Calculated properties

Formula	Symmetry	Case	Functional	Result
FeZr₂Hf₄As₂	#38	-3% [010] uniaxial strain	r2SCAN meta-GGA	largest Zr–ligand distance in the first coordination shell 2.558 Å; mean ε_trans 1.050 %
zirconium triselenide (ZrSe₃)	#63	P = 1 GPa	r2SCAN+D3(BJ)	largest Zr–ligand distance in the first coordination shell 2.858 Å; (V − V_0)/V_0 -2.635 %
Ti₃ZrB₂	#2	biaxial ε_∥ = +1.5%, (100) plane	r2SCAN meta-GGA	largest Zr–ligand distance in the first coordination shell 2.567 Å; ε_⊥ (normal to the (100) plane) -0.623 %
Ba3ZrTi2O9	Pmm2	at 1.5 GPa	r2SCAN meta-GGA	largest Zr–ligand distance in the first coordination shell 2.133 Å; (V − V_0)/V_0 -1.026 %
HfZrTi2O8	Cm	-2.4% biaxial strain in the (001) plane	r2SCAN meta-GGA	largest Zr–ligand distance in the first coordination shell 2.153 Å; ε_⊥ (normal to the (001) plane) 2.674 %
Co₂Zr₂HfSc₂	#1	-	r2SCAN meta-GGA	largest Zr–ligand distance in the first coordination shell 2.793 Å
ZrTa2SnSe8	P2/m	-2% uniaxial strain along [010]	r2SCAN+rVV10	largest Zr–ligand distance in the first coordination shell 2.691 Å; mean ε_trans 0.419 %
Ta3Zr2Fe2	C2/m	+2.4% biaxial strain in the (001) plane	r2SCAN meta-GGA	largest Zr–ligand distance in the first coordination shell 2.713 Å; ε_⊥ (normal to the (001) plane) -3.448 %